Task: estimate the r2SCAN result for Cu on the Ti site (CuTi) in antiferrodistortive strontium titanate (spin magnetic moments of 1 and 0 μB in charge states +2 and +1, respectively) (remark: depends on the cell's size; may include a distortion of the host itself; such values missed their lab check).
Answer: accepting-mode phonon energy ħΩ for charge state +2, along the +2/+1 configuration coordinate 27 meV, reorganization energy in charge state +1, from the optimized geometry of charge state +2 0.92 eV, Huang–Rhys factor in charge state +1, starting from the geometry of charge state +2 23, accepting-mode phonon energy ħΩ for charge state +1, along the +2/+1 configuration coordinate 31 meV and photoluminescence linewidth at 0 K for recombination of a conduction-band electron with the defect in charge state +2 0.51 eV

Q: What does DD-r²SCAN give for the B–Al complex (BSi–AlSi) in silicon (Si) (spin magnetic moments of 1 and 0 μB in charge states -1 and -2, respectively) (remark: the pair isn't bound at some charges; such values missed their lab check)?
A: The accepting-mode phonon energy ħΩ for charge state -1, along the -1/-2 configuration coordinate is 32 meV, the reorganization energy in charge state -2, from the optimized geometry of charge state -1 is 0.15 eV, the Huang–Rhys factor in charge state -2, starting from the geometry of charge state -1 is 3.7, the accepting-mode phonon energy ħΩ for charge state -2, along the -1/-2 configuration coordinate is 41 meV and the photoluminescence linewidth at 0 K for recombination of a conduction-band electron with the defect in charge state -1 is 0.19 eV.